compound & symmetry & system & method & remark & result \\
\hline
SrMgCo2Si2 & P-3m1 & - & HSEsol & - & magnetization M 0.54 μB/atom \\
InMn & P6/mmm, No. 191 & +1% [11-20] uniaxial strain & PBEsol & without LO-TO splitting & top zone-centre optical mode 251 1/cm \\
ordered Hf0.5Zr0.5Au4 & P4/m, No. 83 & - & PBEsol+SOC & doubtful & average DOS within approximately ±0.2 eV of the Fermi level 0.344 states/eV per atom \\
NiIr5 & P4/mmm, No. 123 & biaxially strained by -1% in the (110) plane & SevenNet-0 (machine-learned potential) & without LO-TO splitting & top zone-centre optical mode 166 1/cm \\
Cu2CrInO4 & C2/m & - & PET-OMat-S (machine-learned potential) & not the ground state & atomic volume 12.8 Å³/atom \\
CdAuNiSr & R3m, No. 160 & at the lattice parameters of SrNiAuZn & SCAN & - & computed E_gap 0.00 eV \\
CoZr2Si2 & Immm, No. 71 & at the lattice parameters of Zr2PdSi2 & PBEsol & without LO-TO splitting & top zone-centre optical mode 353 1/cm \\
ordered Zr0.5Ti0.5Ta2Mo3 & C2/m, No. 12 & at 2.5 GPa & WC & - & average DOS within approximately ±0.4 eV of the Fermi level 1.012 states/eV per atom \\